Calculated properties

Task: estimate the rev-vdW-DF2 result for the reaction C2H2* + O* → CHC* + OH* on Ir(100) (remark: this method missed its lab check).
Answer: ETS − EIS, with the reactants adsorbed separately as the initial state 1.32 eV

Q: What does r²SCAN+rVV10//rev-vdW-DF2 give for the reaction Ti(Cp)* + H* → Ti* + CpH* on Si/Ti-terminated Ti5Si3(0001) (remark: the same calculation in rev-vdW-DF2 missed its lab check; run without spin, with rev-vdW-DF2's change with spin added; the program warned about an electronic state; the path's real top is probably higher; only an estimate, as no saddle converged)?
A: The ETS − EIS, with the reactants adsorbed separately as the initial state is 3.22 eV.

Task: estimate the rev-vdW-DF2 result for the reaction WOCl4* + Si* → WOCl3* + SiCl* on Si-terminated tetragonal WSi2(112) precovered with 14.5 Si per nm² (1.24 nm² cell) (remark: this method missed its lab check on clean surfaces' barriers; the surface itself rearranges; the layer rearranges into a lower form than its reference; the search may have missed a lower arrangement of the layer; only an estimate, as no saddle converged).
Answer: ETS − EIS, with the reactants adsorbed separately as the initial state 0.86 eV and reverse barrier referenced to the products adsorbed separately 1.84 eV

Task: estimate the optB88-vdW//rev-vdW-DF2 result for the reaction Ru(CH3)Cp(CO)2* + O* → Ru(CH3)Cp(CO)* + CO2* on Ru(0001) precovered with 10.1 O per nm² (supercell area of 1.59 nm²) (remark: the same calculation in rev-vdW-DF2 missed its lab check on clean surfaces' barriers; the barrier may be too high, as the path starts above the reactants' lowest state; the barrier may be too low, as DFT didn't follow the whole path; DFT didn't follow the whole path).
Answer: ETS − EIS, with the reactants adsorbed separately as the initial state 1.48 eV